At the the RPA on a reaction (on r2SCAN's orbitals) level, CsCl-type YIr shows a reaction energy ΔE<sub>r</sub> for loss of Y as a solid at the RPA level of 0.94 eV per Y atom.
According to derived from diffusion Monte Carlo on cohesion (with LDA's fixed nodes) and from the RPA on formation and cohesion (on r2SCAN's orbitals), Sr<sub>2</sub>(CN<sub>2</sub>)Cl<sub>2</sub> (space group C2/m, No. 12) has a cohesive energy missed by the RPA of 0.26 eV per atom.
At the r2SCAN+DMFT at 600 K with a fixed double counting level, C14 FeBe<sub>2</sub> shows a spectral weight on magnetic ions normalised to the total at the poorer edge of the DMFT energy gap, assigned 0 if there is no gap or a broad band sets it of 0.00 %.
According to r²SCAN, NaBaCoH<sub>6</sub> (space group F-43m, No. 216) has a calculated density of 3.45 g/cm^3, an E<sub>hull</sub> (compound itself excluded from the hull) of -25 meV per atom and a cohesive energy (E<sub>coh</sub>) of 2.88 eV per atom.
At the r²SCAN level, inverse spinel magnesium orthostannate (space group Imma, No. 74) shows a bulk modulus B<sub>0</sub> of 147 GPa.
At the diffusion Monte Carlo on cohesion (with LDA's fixed nodes, against r2SCAN) level, Ca<sub>4</sub>PI<sub>5</sub> (space group C2/m, No. 12) shows a diffusion Monte Carlo correction to the cohesive energy of -0.05 eV per atom.
At the r2SCAN+rVV10 level, CsCu2P (space group I41/amd) shows a bulk modulus B<sub>0</sub> of 38 GPa.
At the r²SCAN level, MnPt<sub>2</sub>Al<sub>4</sub> (space group R-3m, No. 166) shows a formation enthalpy of -0.9 eV per atom.